bare Mo(110) versus methylated amorphous SiO₂ (a model of SiOCH), with 2.8 Si-CH₃ and 1.4 OH per nm², initial uptake of MoOCl4 with no inhibitor, precursor at 10 Pa; transition-state theory on r2SCAN+rVV10 (no better than guessing on published processes) (remark: this method missed its lab check on sticking probabilities; first steps on ideal surfaces, not a film's selectivity; one patch of a glass that a learned potential made; the slab may have a lower form; this approach missed its lab check on selectivity; uptake on Mo(110) may be too high); log10 of the relative uptake rate on Mo(110) versus SiOCH at 250 °C: 3.5; log10 of the relative uptake rate on Mo(110) versus SiOCH at 400 °C: 3.8; log10 of the relative uptake rate on Mo(110) versus SiOCH at 550 °C: 3.9